{"compound": "tetragonal GaAgZr4", "space_group": "I422", "system": "-2.4% [100] uniaxial strain", "method": "HISS", "calculated band gap [eV]": 0.00}
{"compound": "rhombohedral ZnHg2Mg2S5", "space_group": "R3m", "system": "-2.25% biaxial strain parallel to (11-20), zero out-of-plane strain", "method": "PBEsol+U", "calculated band gap [eV]": 0.55}
{"compound": "rhombohedral BiAlO3", "space_group": "R3c", "system": "+2.4% biaxial strain in the (11-20) plane", "method": "DD-RSH-CAM", "calculated band gap [eV]": 5.10}
{"compound": "tetragonal TaScO4", "space_group": "I4_1/a", "method": "GW (G0W0 from r²SCAN)", "calculated band gap [eV]": 5.70}